Computed values

Calculations on SmIr2Si2 (P4/nmm) with r2SCAN yield a Sm 5d projected DOS at the Fermi level (states/eV per Sm atom) of 0.64, an Ir 5d projected DOS at the Fermi level (states/eV per Ir atom) of 0.38 and a Si 3p projected DOS at the Fermi level (states/eV per Si atom) of 0.32.

Calculations on Ti4Pt2Zn5 (P2/m, no. 10) with r2SCAN yield a Ti 3d projected DOS at the Fermi level (states/eV per Ti atom) of 0.94, a Pt 5d projected DOS at the Fermi level (states/eV per Pt atom) of 0.15 and a Zn 3d projected DOS at the Fermi level (states/eV per Zn atom) of 0.011.

Calculations on MnSnSe3 (P21/m) with r2SCAN+rVV10 yield a Mn 3d projected DOS at the Fermi level (states/eV per Mn atom) of 0.31, a Sn 5s projected DOS at the Fermi level (states/eV per Sn atom) of 0.16, a Sn 5p projected DOS at the Fermi level (states/eV per Sn atom) of 0.077 and a Se 4p projected DOS at the Fermi level (states/eV per Se atom) of 0.37.

Calculations on BaAu3Al (Immm, no. 71) with r2SCAN yield a Ba 5d projected DOS at the Fermi level (states/eV per Ba atom) of 0.56, an Au 5d projected DOS at the Fermi level (states/eV per Au atom) of 0.059 and an Al 3p projected DOS at the Fermi level (states/eV per Al atom) of 0.44.

Calculations on Sc3Ni2 (P-3m1, no. 164) with r2SCAN yield a Sc 3d projected DOS at the Fermi level (states/eV per Sc atom) of 0.47 and a Ni 3d projected DOS at the Fermi level (states/eV per Ni atom) of 0.17.

With r2SCAN, we obtain for Pt3Sn2Bi (Cmcm) a Pt 5d projected DOS at the Fermi level (states/eV per Pt atom) of 0.27, a Sn 5s projected DOS at the Fermi level (states/eV per Sn atom) of 0.096, a Sn 5p projected DOS at the Fermi level (states/eV per Sn atom) of 0.34, a Bi 6s projected DOS at the Fermi level (states/eV per Bi atom) of 0.055 and a Bi 6p projected DOS at the Fermi level (states/eV per Bi atom) of 0.39.

Calculations on Y3Fe2Ru4 (P-1) with r2SCAN yield an Y 4d projected DOS at the Fermi level (states/eV per Y atom) of 0.41, a Fe 3d projected DOS at the Fermi level (states/eV per Fe atom) of 0.62 and a Ru 4d projected DOS at the Fermi level (states/eV per Ru atom) of 1.04.

Calculations on Mn3IrGe (P213) with r2SCAN yield a Mn 3d projected DOS at the Fermi level (states/eV per Mn atom) of 0.45, an Ir 5d projected DOS at the Fermi level (states/eV per Ir atom) of 0.29, a Ge 4s projected DOS at the Fermi level (states/eV per Ge atom) of 0.026 and a Ge 4p projected DOS at the Fermi level (states/eV per Ge atom) of 0.21.